- NiNb2O6 [P42/mnm]: r²SCAN+rVV10 largest local magnetic moment (spin contribution) 1.669 μB
- RbAlHf2O6 [P4/mmm]: r²SCAN formation energy per atom -3.2 eV per atom
- Gd2Ni8AlGe [No. 71]: PBEsol ρ 8.941 g cm⁻³, nearest-neighbor distance averaged over all atoms 2.477 Å, lattice parameter along the a axis 4.977 Å, unit-cell edge length b 7.934 Å, cell length c 8.312 Å, average distance from the Al site to its 8 nearest neighbors 2.427 Å
- Ca3PSb [No. 59]: r²SCAN hole effective mass (harmonic mean over directions) 0.490 m_e, median ħω of optical transitions 3.540 eV
- WVO4 [No. 109]: PBEsol electronic density of states near the Fermi level (within about 0.4 eV) 0.421 states/eV per atom
- YLuFe2CGe2 [Cm]: PBEsol formation energy per atom -0.7 eV per atom
- Ag3NO4 [No. 215]: HSE06 (remark: doubtful) calculated energy band gap 1.1 eV
- SnCd5S2Se4 [No. 12]: r²SCAN average distance from the Cd site to its 6 nearest neighbors 2.825 Å
- ordered AlSe0.5S0.5 [No. 10]: AM05 volume per atom 25 Å³ per atom
- C4N4O4Si [No. 14]: rVV10 volume per atom 14 Å³ per atom
- Hf3VC3N [No. 160]: WC electronic density of states near the Fermi level (within about 0.2 eV) 0.217 states/eV per atom
- CuSnSb2 [I-42d]: PBEsol+D3(BJ) electronic density of states near the Fermi level (within about 0.2 eV) 0.501 states/eV per atom